First-principles data

At the PBE level, the (10-10) surface of InGa2Al3Sb6 in P31m (13.3 Å film) shows an ionization energy of 4.79 eV.

According to PBEsol, AlScY2N4(11-20) in R3m (6.5 Å thick film) has an ionization energy of 3.25 eV.

According to r2SCAN, Ge2BiSbTe5(010) in Cm (12.1 Å thick film) has an ionization energy of 4.72 eV.

At the PBE level, AgYF4(11-20) in R-3m (6.0 Å thick film) shows an ionization energy of 6.76 eV.

According to PBEsol, ordered Sc0.8Al0.2N(010) in Immm (6.6 Å thick film) has an ionization energy of 3.73 eV.

According to PBE+D3, the (100) surface of Hg5STe4 in Imm2 (9.1 Å film) has an ionization energy of 5.06 eV.

According to LAK, wurtzite magnesium telluride(10-10) in P6_3mc (4.0 Å thick film) has an ionization energy of 6.05 eV.

According to LAK, ZnK4P2(11-20) in R-3m (14.1 Å thick film) has an ionization energy of 2.89 eV.

At the PBE+D3(BJ) level, a nanosheet of ZnSnSe2 in R3m (1 ML) (remark: doubtful) shows an ionization energy of 6.16 eV.

At the PBEsol level, Hf2AgN3(11-20) in R-3m (4.9 Å thick film) shows an ionization energy of 4.04 eV.

At the HSE06@PBE level, a nanosheet of BiSbSTe2 in R3m (2-layer) (remark: doubtful) shows an ionization energy of 4.97 eV.

According to LAK, a nanosheet of Sb2SSeTe in R3m (1 ML) (remark: doubtful) has an ionization energy of 5.56 eV.

At the LDA level, a sheet of CaH2O2 in P-3m1 (3 layers) shows an ionization energy of 4.90 eV.

At the PBE+D3(BJ) level, a nanosheet of lithium tetrachlorogallate in C2/m (3-layer) shows an ionization energy of 7.77 eV.

According to rev-vdW-DF2, a nanosheet of ordered WS1.5Se0.5 in Pm (2-layer) (remark: doubtful) has an ionization energy of 5.42 eV.

At the LDA level, a nanosheet of GeBi2Te4 in R-3m (2-layer) shows an ionization energy of 5.03 eV.

At the PBE level, Pb3S2Se(11-20) in P-3m1 (8.6 Å thick film) shows an ionization energy of 4.68 eV.

According to HSE06@PBE, a nanosheet of lead bromide in P3m1 (4-layer) (remark: doubtful) has an ionization energy of 7.30 eV.

At the PBEsol level, ordered Ba0.5Sr0.5O2(100) in Pmn2_1 (5.1 Å thick film) shows an ionization energy of 3.38 eV.

At the r²SCAN+rVV10 level, a nanosheet of Sb2OTe2 in C2/m (2-layer) shows an ionization energy of 4.68 eV.

According to MS2, TiGeO4(001) in I4_1/a (10.2 Å thick film) has an ionization energy of 7.42 eV.

At the HSE06@PBE level, the (100) surface of CdZn2S2Se in I-4m2 (4.0 Å film) shows an ionization energy of 6.52 eV.

According to PBEsol+D3, ZnCd2MgS4(010) in Cm (6.0 Å thick film) has an ionization energy of 6.20 eV.

According to LDA, a nanosheet of HfSSe in P3m1 (3-layer) (remark: doubtful) has an ionization energy of 6.03 eV.